First-principles data

Task: estimate the r2SCAN result for Be3Cd5S8 (R3m).
Answer: calculated direct gap Eg,dir 2.079 eV

Task: estimate the HSE06 result for K2Li2SnTe4 (C222).
Answer: calculated direct gap Eg,dir 1.749 eV